| crystal | symmetry | case | theory | remark | result |
|---|---|---|---|---|---|
| beta-Ga₂O₃ | - | Fe incorporated on the Ga sublattice (FeGa), charge -1, spin 2, on the Ga site with 6 O at a mean 2.00 Å, about Cs symmetry, nucleus: O with 3 Ga at 1.84 to 2.04 Å and 1 Fe at 2.10 Å, 2.1 Å from the atom with the most spin, mean of 3 alike | DD-PBE0 on HSE06 geometries | the sign means little, as η is near 1 | quadrupole coupling eQVzz/h of ¹⁷O 3.43 MHz |
| α-quartz SiO₂ | - | N–Zr complex (NO–ZrSi), charge +2, spin 1/2, about C1 symmetry, nucleus: O with 1 Si at 1.63 Å and 1 Zr at 1.91 Å, 2.76 Å from the atom with the most spin | r2SCAN on HSE06 geometries | - | quadrupole coupling eQVzz/h of ¹⁷O -2.64 MHz; net spin on the atom (in its Voronoi cell) 0.023 electrons |
| HfZrO₄ | Pc, #7 | C–F complex (CO–FO), polar orthorhombic phase, Hf and Zr in alternate (001) planes, charge 0, spin 1/2, on the O site with 1 Hf and 2 Zr at a mean 2.11 Å and the O site with 2 Hf and 2 Zr at a mean 2.19 Å, about C1 symmetry, nucleus: O with 2 Hf at 2.12 to 2.23 Å and 2 Zr at 2.15 to 2.27 Å, 2.55 Å from the atom with the most spin | r2SCAN on HSE06 geometries | this charge is never the stable one | quadrupole coupling eQVzz/h of ¹⁷O -1.15 MHz; net spin on the atom (in its Voronoi cell) 0.057 electrons |
| m-ZrO₂ | - | Si–H complex (Si_{Zr}–Hᵢ), charge 0, spin 1/2, about C1 symmetry, nucleus: O with 1 Si at 1.66 Å and 2 Zr at 2.15 to 2.20 Å, 1.66 Å from the atom with the most spin | r2SCAN on HSE06 geometries | this charge is never the stable one | quadrupole coupling eQVzz/h of ¹⁷O -2.70 MHz; net spin on the atom (in its Voronoi cell) 0.074 electrons |
| HfO₂ | Pca2₁, #29 | Si–O complex (Si_{Hf}–Oᵢ), charge +1, spin 1/2, about C1 symmetry, nucleus: O with 1 Si at 1.89 Å and 2 Hf at 2.09 to 2.17 Å, 2.39 Å from the atom with the most spin | r2SCAN on HSE06 geometries | the electron may be partly the host's own | quadrupole coupling eQVzz/h of ¹⁷O -3.22 MHz; net spin on the atom (in its Voronoi cell) 0.058 electrons |
| alpha-Al₂O₃ | R3̄c, #167 | Y–Y complex (YAl–YAl), charge +2, spin 1, about C1 symmetry, nucleus: O with 3 Al at 1.87 to 2.02 Å, with the most spin | r2SCAN on HSE06 geometries | - | quadrupole coupling eQVzz/h of ¹⁷O -9.59 MHz; net spin on the atom (in its Voronoi cell) 0.584 electrons |